{"compound": "3R-MoS₂", "space_group": "#160", "system": "nanosheet, 1 layer", "method": "r²SCAN+D3(BJ)", "remark": "doubtful", "m_h* (harmonic average over directions) [m_0]": 2.842}
{"compound": "Ga3AlO6", "space_group": "Cm", "method": "PBE", "m_h* (harmonic average over directions) [m_0]": 3.443}
{"compound": "Si₆SnGe₅", "space_group": "#157", "method": "PBE", "remark": "doubtful: the gap is so narrow that the bands may be inverted", "m_h* (harmonic average over directions) [m_0]": 0.158}
{"compound": "ordered Si₀.₅Ge₂.₅N₄", "space_group": "#82", "method": "LDA", "remark": "doubtful", "m_h* (harmonic average over directions) [m_0]": 1.399}
{"compound": "Al₄GaAs₂P₃", "space_group": "#1", "method": "PBE+D3(BJ)", "m_h* (harmonic average over directions) [m_0]": 0.283}
{"compound": "Al₆SbAs₄P", "space_group": "#8", "method": "PBEsol", "m_h* (harmonic average over directions) [m_0]": 0.285, "arithmetic mean of the Voigt and Reuss shear moduli [GPa]": 37.03, "E_VRH [GPa]": 94.55, "highest zone-center phonon frequency of the computed cell [1/cm]": 401.3, "Poisson's ratio (Voigt–Reuss–Hill average)": 0.277, "hardness (Vickers, empirical estimate) [GPa]": 5.591}
{"compound": "ordered GeS₀.₅Se₀.₅", "space_group": "#26", "system": "nanosheet, 1 layer", "method": "rVV10", "m_h* (harmonic average over directions) [m_0]": 0.400}
{"compound": "Bi2Sb2Se3STe2", "space_group": "Pm", "system": "sheet, 1 layer", "method": "PBE+D3(BJ)", "remark": "doubtful", "m_h* (harmonic average over directions) [m_0]": 0.583}
{"compound": "Sn₂SiGeO₈", "space_group": "#6", "method": "PBEsol+D3(BJ)", "m_h* (harmonic average over directions) [m_0]": 1.573}
{"compound": "Zr₃HfLa₄O₁₄", "space_group": "#166", "method": "PBEsol", "remark": "doubtful", "m_h* (harmonic average over directions) [m_0]": 0.786}
{"compound": "InP3O9", "space_group": "Cc", "method": "PBE+D3", "remark": "doubtful", "m_h* (harmonic average over directions) [m_0]": 3.362}
{"compound": "MoSeS", "space_group": "#12", "method": "LDA", "m_h* (harmonic average over directions) [m_0]": 0.795}
{"compound": "BiSnSbTe₄", "space_group": "#12", "system": "nanosheet, 2 layers", "method": "rVV10", "m_h* (harmonic average over directions) [m_0]": 0.372}
{"compound": "SnGeSe₂S₂", "space_group": "#10", "method": "PBE+D3(BJ)", "remark": "doubtful: the gap is so narrow that the bands may be inverted", "m_h* (harmonic average over directions) [m_0]": 0.878}
{"compound": "Ti₄PbSnBa₂O₁₂", "space_group": "#38", "method": "rSCAN", "m_h* (harmonic average over directions) [m_0]": 1.440}
{"compound": "Pb₃GeSe₄", "system": "nanosheet", "method": "r2SCAN", "m_h* (harmonic average over directions) [m_0]": 0.262}